{"compound": "Ag5RhCo6Al4", "space_group": "Fmm2", "method": "PBEsol+DMFT", "calculated band gap [eV]": 0.00}
{"compound": "PoSe", "space_group": "P4/mmm", "method": "HSE06", "calculated band gap [eV]": 0.00}
{"compound": "BaMo3Te3", "system": "(0001) film, about 11 Å thick, with Ca for the outermost Ba", "method": "HSE06", "calculated band gap [eV]": 0.00}
{"compound": "Ca2SnSb2", "space_group": "C2/m", "method": "HSE06", "calculated band gap [eV]": 0.00}
{"compound": "YInGaN3", "space_group": "P21", "system": "(001) face, film thickness 10.6 Å", "method": "HSEsol", "calculated band gap [eV]": 2.22}
{"compound": "Ag5Al3", "space_group": "R3m", "system": "(11-20) face, film thickness 7.3 Å", "method": "PBEsol", "calculated band gap [eV]": 0.00}
{"compound": "CdCN2", "space_group": "R-3m", "system": "(11-20) surface, 8.8 Å film", "method": "GAM", "calculated band gap [eV]": 2.14}
{"compound": "FeCo2Pt5Ni2", "space_group": "P4/mmm", "system": "(110) surface, 7.6 Å film", "method": "HSE06", "calculated band gap [eV]": 0.00}
{"compound": "InBiS2", "space_group": "C2/m", "method": "r²SCAN+SOC", "calculated band gap [eV]": 0.00}
{"compound": "PdAuAg4", "space_group": "C2/m", "system": "(010) face, film thickness 8.1 Å", "method": "r2SCAN", "calculated band gap [eV]": 0.00}
{"compound": "beta-ZrSi", "space_group": "Cmcm", "system": "(100) surface, 5.6 Å film", "method": "HSE06", "calculated band gap [eV]": 0.00, "measured": "bulk ZrSi (phase not stated): band gap = 0 eV (metallic, no gap)"}
{"compound": "In2GaP2Sb", "space_group": "I-4m2", "system": "(100) face, film thickness 8.4 Å", "method": "PBEsol", "calculated band gap [eV]": 0.47}